Computed values

monoclinic Ba₂SrO₃ [C2/m], C2 site ordering | DFT-r2SCAN | ΔE relative to the Immm configuration -0.677 meV per atom
monoclinic Al₃P₂As [C2/m], C2/m site ordering | GFN1-xTB (tight binding) | ΔE relative to the Immm configuration 3.461 meV per atom
orthorhombic HfSn₂SiO₈ [Pmmm] | DFT-r2SCAN (remark: doubtful: a label or description may not fit the structure that was computed) | ΔE relative to the Immm configuration 64.41 meV per atom
BaSr2O3 [C2/m] | DFT-r2SCAN | ΔE relative to the Immm configuration -1.883 meV per atom